DFT results

When LiInThBr6 (P-31c) is calculated with r2SCAN+rVV10 shifted to the HSE06 gap, the onset of direct absorption at 1 per μm is 3.93 eV, the calculated onset above band gap is 0.38 eV, the onset of direct absorption at 10 per μm is 4.16 eV, the direct absorption at 589 nm is 0.00 per μm and the efficiency of an ideal solar cell 0.5 μm thick by direct absorption is 0.1 %.

When AuPtSr3 (P21/c, No. 14) is calculated with r2SCAN, the states at the Fermi level per eV per atom of its element (Sr 4d) is 0.51, the states at the Fermi level per eV per atom of its element (Pt 5d) is 0.10 and the states at the Fermi level per eV per atom of its element (Au 5d) is 0.030.

When Cu4RhY (Cmmm, No. 65) is calculated with r2SCAN, the bulk modulus is 141 GPa.

When Ba3Si4 (P42/mnm, No. 136) is calculated with r2SCAN, the bulk over shear modulus is 1.82, the longitudinal sound speed is 3.95 km/s, the transverse sound speed is 2.23 km/s, the mean sound speed is 2.48 km/s, the Debye temperature is 234 K and the minimum lattice thermal conductivity is 0.47 W/(m K).

When PaUO5 (C2/c) is calculated with r2SCAN, the mean Bader basin volume (Pa) is 16.1 Å³, the mean Bader basin volume (U) is 15.9 Å³ and the mean Bader basin volume (O) is 16.3 Å³.

When LaGeSi (Imma, No. 74) is calculated with r2SCAN, the elastic constant (C44) is 18.1 GPa, the elastic constant (C55) is 36.5 GPa and the elastic constant (C66) is 37.5 GPa.

We ran r2SCAN on Ga2Rh3Nb (P4/mmm, No. 123) and found that its quadrupole coupling size (Ga) is 6.29 MHz and its highest NQR line (Ga) is 3.15 MHz.

We ran r2SCAN on LiGeF5 (C2/c, No. 15) and found that its field gradient Vzz (Li) is -0.097 ×10²¹ V/m², its field gradient's asymmetry (Li) is 0.08, its quadrupole coupling size (Li) is 0.094 MHz, its highest NQR line (Li) is 0.047 MHz, its field gradient Vzz (Ge) is 13.6 ×10²¹ V/m² and its field gradient's asymmetry (Ge) is 0.01.

We ran r2SCAN+rVV10 shifted to the HSE06 gap on C6H12O14P2Zn (P-1, No. 2) and found that its onset of direct absorption at 1 per μm is 4.77 eV, its calculated onset above band gap is 0.03 eV, its onset of direct absorption at 10 per μm is 4.84 eV, its direct absorption at 589 nm is 0.00 per μm and its efficiency of an ideal solar cell 0.5 μm thick by direct absorption is 0.0 %.

We ran r2SCAN+rVV10 on SnAuBa2Se5 (Cmc21, No. 36) and found that its mean Bader basin volume (Ba) is 26.4 Å³, its mean Bader basin volume (Au) is 27.3 Å³, its mean Bader basin volume (Sn) is 17.7 Å³ and its mean Bader basin volume (Se) is 31.6 Å³.

We ran r2SCAN+U on Na2UO5B (Cmcm, No. 63) and found that its electron effective mass is 8.20 m_e.

We ran r2SCAN on GaZn3Ca2 (Fmmm, No. 69) and found that its interband ε2 (3 eV) is 4.6 and its interband ε2 (5 eV) is 5.1.

When MgCaOS (Pca21, No. 29) is calculated with HSE06, the calculated band gap is 4.12 eV.

We ran r2SCAN shifted to the HSE06 gap on NaMg3H2As3O12 (C2/c, No. 15) and found that its onset of direct absorption at 1 per μm is 5.87 eV, its calculated onset above band gap is 0.17 eV, its onset of direct absorption at 10 per μm is 6.78 eV, its direct absorption at 589 nm is 0.00 per μm and its efficiency of an ideal solar cell 0.5 μm thick by direct absorption is 0.0 %.

We ran r2SCAN+rVV10 on Y4SiPTe2 (P2/m) (remark: metallic, and in good metals electrons carry most of the heat) and found that its bulk over shear modulus is 1.52, its longitudinal sound speed is 5.10 km/s, its transverse sound speed is 3.02 km/s, its mean sound speed is 3.35 km/s, its Debye temperature is 335 K and its minimum lattice thermal conductivity is 0.70 W/(m K).

We ran r2SCAN+rVV10 on HfHgSe2 (R-3m, No. 166) and found that its mean Bader basin volume (Hg) is 34.8 Å³, its mean Bader basin volume (Hf) is 13.0 Å³ and its mean Bader basin volume (Se) is 29.6 Å³.

We ran r2SCAN on Th2Zn17-type Zn17Sm2 and found that its mean Bader basin volume (Sm) is 19.3 Å³ and its mean Bader basin volume (Zn) is 15.2 Å³.

We ran r2SCAN on Fe2Co3Ir2 (C2/m) and found that its mean Bader basin volume (Fe) is 10.1 Å³, its mean Bader basin volume (Co) is 11.0 Å³ and its mean Bader basin volume (Ir) is 16.5 Å³.

We ran r2SCAN on BiRhMg (F-43m, No. 216) and found that its volume is 21.4 Å³/atom.

We ran r2SCAN on RuInSr2O6 (C2/m, No. 12) and found that its volume is 13.0 Å³/atom.

When pyrite-type manganese diselenide is calculated with r2SCAN shifted to the HSE06 gap, the refractive index at long wavelengths is 3.04, the electronic permittivity is 9.22, the refractive index at 589 nm is 3.75, the onset of direct absorption at 1 per μm is 1.87 eV, the calculated onset above band gap is 0.26 eV and the onset of direct absorption at 10 per μm is 2.00 eV.

We ran r2SCAN+rVV10 on TiF4 (C2/c) and found that its volume is 12.9 Å³/atom.

We ran r2SCAN+rVV10 on Cs2Sb4S7 (P21/c, No. 14) and found that its distance to the next valence band is 0.00 eV.

We ran r2SCAN+rVV10 on C13H15FO2 (P-1) and found that its mean Bader basin volume (C) is 8.6 Å³, its mean Bader basin volume (H) is 6.7 Å³, its mean Bader basin volume (O) is 14.4 Å³ and its mean Bader basin volume (F) is 16.4 Å³.

When Pd3SrGe (Imma, No. 74) is calculated with r2SCAN, the reflectance (450 nm) is 52 %, the reflectance (550 nm) is 50 %, the reflectance (633 nm) is 51 % and the reflectance (650 nm) is 51 %.

We ran r2SCAN on Zn2Mg4Y (P42/mnm, No. 136) and found that its electrons outside the atoms per formula unit is 0.33.

We ran r2SCAN on IrCo5Cr2 (Amm2, No. 38) and found that its states at Fermi level with spin-orbit coupling is 0.58 per eV per atom and its cohesive energy with spin-orbit coupling is 4.52 eV/atom.

When LuEuF5 (C2/c, No. 15) is calculated with HSE06, the calculated least direct gap is 3.62 eV.

We ran r2SCAN on Al2AuZr (Cmcm, No. 63) and found that its colour CIELAB (L*) is 77, its colour CIELAB (a*) is 1, its colour CIELAB (b*) is 0.00 and its colour CIELAB (C*) is 1.

We ran r2SCAN+rVV10 shifted to the HSE06 gap on Al2Ag2TeSe3 (C2, No. 5) and found that its calculated onset above band gap is 0.17 eV, its onset of direct absorption at 10 per μm is 3.52 eV, its direct absorption at 589 nm is 0.00 per μm and its efficiency of an ideal solar cell 0.5 μm thick by direct absorption is 14.8 %.

When Cu2Ba3Cs2Sb2S10 (C2/m, No. 12) is calculated with r2SCAN+rVV10, the shear modulus is 17.9 GPa, the Young's modulus is 45.9 GPa, the Poisson ratio is 0.28, the density is 4.55 g/cm³, the hydrostatic bulk modulus is 35.2 GPa and the universal anisotropy index is 0.19.

We ran r2SCAN on Pa9O2N14 (P-3, No. 147) and found that its states at the Fermi level is 0.46 per eV per atom.